Calculated properties

PET-OMAD-S (machine-learned potential) run on Ta3Ga in Cmcm finished: formation energy from the elements = -0.15 eV per atom